Computed values

Crystal  Space group  Case  Theory  Remark  Result
monoclinic HfO2  P2_1/c  nickel substitutional on hafnium (NiHf), q = +1, S = 1/2, approximately C1 symmetry  HSE06 hybrid DFT  a lower, rearranged state exists; the ground state is unsure  sum of Hf atomic spin populations -0.02 electrons; sum of Ni atomic spin populations -0.05 electrons; sum of O atomic spin populations 1.07 electrons
hafnon (HfSiO4)  -  defect pair of an oxygen-site vacancy and an oxygen-site vacancy (VO–VO), q = -3, S = 1/2, approximately C1 symmetry  PBEsol on HSE06 geometries  -  sum of Hf atomic spin populations 0.61 electrons; sum of O atomic spin populations 0.24 electrons; sum of Si atomic spin populations 0.14 electrons
ordered Hf0.5Zr0.5O2  Pc  zirconium-site vacancy (VZr), polar orthorhombic polymorph, (001) planes occupied alternately by hafnium and zirconium, defect with net charge -1, electron spin 1/2 and symmetry close to C1  r²SCAN on HSE06 geometries  the state is in doubt  sum of Hf atomic spin populations 0.00 electrons; sum of O atomic spin populations 1.00 electrons; sum of Zr atomic spin populations 0.01 electrons